DFT results

Calculations on a neutral tin antisite on the selenium site (site 3 of 3) in orthorhombic Ca₃SnSe₄ (Pmmm) (32-atom supercell, elemental reference states) with r²SCAN+D3(BJ) (remark: doubtful: it includes the strain energy of another functional's geometry) yield a formation energy E_f of 4.1 eV.

Calculations on orthorhombic Y₂Ni₈GaAl (Cmmm) with r2SCAN yield a D(E) averaged from about 0.4 eV below to about 0.4 eV above E_F of 0.608 states/eV per atom.

Calculations on ZnSiO3 (R32) with PBE yield a VRH shear modulus G of 79.14 GPa, an isotropic Young's modulus in the Voigt–Reuss–Hill (VRH) scheme of 210.9 GPa, an elastic modulus C11 of 333.9 GPa, an elastic modulus C12 of 205.0 GPa, an elastic modulus C13 of 100.5 GPa and an elastic modulus C33 of 406.9 GPa.

With TPSS, we obtain for tetragonal Ge₂TeS (P4/mmm) a calculated band gap of 0.0 eV.